Computed values

At the r²SCAN+rVV10 level, Mo2VReTe8 (space group Imm2, no. 44) (under biaxial strain of -1% in the (010) plane) shows a lattice constant a of 3.499 Å, a cell length b of 28.44 Å, a c-axis lattice parameter of 6.074 Å, a crystal density of 7.968 g/cm^3, an average nearest-neighbor distance ⟨d_NN⟩ of 2.694 Å and a shortest Re–neighbor distance in the first coordination shell of 2.679 Å.
According to HSE06, Y2Fe2In (space group Cmmm, no. 65) (under biaxial strain of -1.6% in the (010) plane) has a theoretical bandgap energy of 0.00 eV.